{"compound": "Ba2ScTaO6", "space_group": "No. 123", "system": "(001) plane strained biaxially by -3.6%", "method": "PBE", "remark": "doubtful", "direction-averaged optical dielectric constant": 5.056, "static refractive index n(0) averaged over directions": 2.249}
{"compound": "In2GaAl3N6", "space_group": "No. 156", "system": "under 10 GPa pressure", "method": "PBE", "remark": "doubtful", "direction-averaged optical dielectric constant": 5.793, "static refractive index n(0) averaged over directions": 2.407}
{"compound": "defect chalcopyrite HgGa2Se4", "space_group": "I-4", "system": "-0.75% uniaxial strain along [001]", "method": "PBEsol", "remark": "doubtful", "direction-averaged optical dielectric constant": 9.052, "static refractive index n(0) averaged over directions": 3.009}
{"compound": "A-lanthanum sesquioxide", "experiment": "electronic permittivity = 4 (refractive index squared)", "method": "LDA", "direction-averaged optical dielectric constant": 4.786}